Simulation summary

Crystal & Symmetry & Case & Method & Remark & Result & lab value \\
\hline
Mo2 Se3 Te5 V2 & - & isolated sheet & DFT (PBEsol) & - & density of states within about 0.2 eV of the Fermi level 0.499 states/eV per atom & - \\
WGeSi & I4mm & +3% biaxial strain in the (001) plane, other dimensions held & SCAN & - & density of states within about 0.2 eV of the Fermi level 0.102 states/eV per atom & - \\
hexagonal S1 Ta1 Te1 & P$\bar{6}$m2 & - & r2SCAN+rVV10 & - & density of states within about 0.2 eV of the Fermi level 1.099 states/eV per atom & - \\
tetragonal LaC2 & I4/mmm & at 4 GPa & revPBE+D3(BJ) & - & density of states within about 0.2 eV of the Fermi level 0.330 states/eV per atom; mean Fermi velocity 7.400 10⁵ m/s & - \\
RhCo & P-6m2 & +2.4% biaxial strain in the (10-10) plane, other dimensions held & DFT (PBE) & - & density of states within about 0.2 eV of the Fermi level 1.039 states/eV per atom; mean Fermi velocity 3.728 10⁵ m/s; spin polarisation near the Fermi level -31.31 %; largest spin moment on one atom 2.028 μB & - \\
hexagonal As2 Cl2 V1 W1 & P$\bar{6}$m2 & - & vdW-DF-cx & - & density of states within about 0.2 eV of the Fermi level 0.614 states/eV per atom & - \\
tetragonal Ba1 Bi2 Pd2 & P4/mmm & - & DFT (PBEsol) & - & density of states within about 0.2 eV of the Fermi level 0.532 states/eV per atom & - \\
Hf2AuAl3 & R-3m & - & DFT-LDA & - & density of states within about 0.2 eV of the Fermi level 0.687 states/eV per atom & - \\
monoclinic C1 Ge1 Si2 & Cm & P = 8 GPa & LAK & - & density of states within about 0.2 eV of the Fermi level 0.110 states/eV per atom & - \\
orthorhombic zirconium disilicide & Fddd & - & DFT (PBE) & - & density of states within about 0.2 eV of the Fermi level 0.334 states/eV per atom & - \\
trigonal C1 Ge1 O1 Sn1 & P3m1 & - & DFT (PBEsol) & doubtful & density of states within about 0.2 eV of the Fermi level 0.069 states/eV per atom & - \\
monoclinic Ga4 Se3 Te3 & C2/m & fixed Sb$_4$Se$_3$Te$_3$ cell & rev-vdW-DF2 & - & density of states within about 0.2 eV of the Fermi level 0.470 states/eV per atom & - \\
hexagonal Se4 Sn1 Ta1 & P$\bar{6}$m2 & - & PBE+D3(BJ) & - & density of states within about 0.2 eV of the Fermi level 0.521 states/eV per atom; Drude plasma energy (mean over directions) 2.493 eV; Drude plasma energy (in the basal plane) 2.693 eV; Drude plasma energy (along c) 2.033 eV; resistivity times mean free path, ρλ (mean over directions) 26.37 10⁻¹⁶ Ω m²; resistivity times mean free path, ρλ (in the basal plane) 21.87 10⁻¹⁶ Ω m² & - \\
cubic Al2 Cr1 Mn1 & Fm$\bar{3}$m & fixed MnCrGa$_2$ cell & DFT (PBE) & - & density of states within about 0.2 eV of the Fermi level 0.531 states/eV per atom; mean Fermi velocity 3.887 10⁵ m/s; spin polarisation near the Fermi level -55.94 %; largest spin moment on one atom 2.164 μB & - \\
trigonal Mo1 N2 Zr1 & P$\bar{3}$m1 & +1% equibiaxial strain in (11$\bar{2}$0) & DFT (PBEsol) & - & density of states within about 0.2 eV of the Fermi level 0.318 states/eV per atom & - \\
monoclinic Cr1 Te4 V1 & P2/m & - & rev-vdW-DF2 & - & density of states within about 0.2 eV of the Fermi level 0.741 states/eV per atom; spin polarisation near the Fermi level 67.90 %; largest spin moment on one atom 2.684 μB & - \\
orthorhombic C2 Ge2 Mo3 Pb1 & Cmm2 & - & DFT (PBEsol) & - & density of states within about 0.2 eV of the Fermi level 0.687 states/eV per atom & - \\
tetragonal Co3 Mn3 Sn2 & P$\bar{4}$m2 & - & DFT (PBE) & - & density of states within about 0.2 eV of the Fermi level 1.150 states/eV per atom; spin polarisation near the Fermi level -49.63 %; largest spin moment on one atom 2.834 μB & - \\
rhombohedral C1 Mo1 Nb1 Si1 & R3m & -3.6% biaxial (11$\bar{2}$0) strain at constant perpendicular cell length & DFT-LDA & - & density of states within about 0.2 eV of the Fermi level 0.763 states/eV per atom; mean Fermi velocity 3.725 10⁵ m/s & - \\
MgEu & Pm-3m & -1% uniaxial strain along [001] & DFT (r2SCAN) & doubtful & density of states within about 0.2 eV of the Fermi level 1.507 states/eV per atom; spin polarisation near the Fermi level 52.23 % & - \\
tetragonal Ba1 Nb2 O6 Sr1 & P4/mmm & - & DFT (PBE) & - & density of states within about 0.2 eV of the Fermi level 0.262 states/eV per atom; shear modulus (Hill average) 88.25 GPa; Young's modulus (Hill average) 226.0 GPa; Poisson's ratio (Hill average) 0.280; longitudinal speed of sound in a polycrystal 6.860 km/s; transverse speed of sound in a polycrystal 3.790 km/s & - \\
Ti2PdNiSi4 & Pm & +3.6% uniaxial strain along [001], other dimensions held & DFT (PBEsol) & - & density of states within about 0.2 eV of the Fermi level 0.504 states/eV per atom; energy relative to the unstrained cell 9.322 meV/atom; uniaxial stress, positive in tension 5.806 GPa & - \\
hexagonal Nb1 S4 Ti1 & P$\bar{6}$m2 & - & r2SCAN+D3(BJ) & - & density of states within about 0.2 eV of the Fermi level 0.473 states/eV per atom & - \\
cubic Al1 C1 Mn3 & Pm$\bar{3}$m & - & DFT (PBE) & - & density of states within about 0.2 eV of the Fermi level 0.765 states/eV per atom; spin polarisation near the Fermi level -42.11 %; largest spin moment on one atom 1.352 μB & ordered moment 1.25 μB (perovskite type, for Mn) \\